Calculated properties

When a Zn atom (bonded to 4 O and 1 H; to 4 O without the defect; 2.15 Å from the defect) at an O vacancy holding one H (charge -1; as H on metal; the missing O was bonded to 3 In; nearest metals In at 1.6 Å, In at 1.9 Å, In at 2.1 Å, Zn at 3.0 Å and Zn at 3.3 Å) in low-density non-crystalline InGaZnO4 (mass density 4.75 g/cm³) is calculated with LAK on r2SCAN geometries (remark: such values missed their lab check; a learned potential made the glass; it may ionize in a larger cell; metals trap two of the electrons, and in HSE06 such forms are almost never as stable as charge +1), the ⁶⁷Zn C_Q is -18.1 MHz.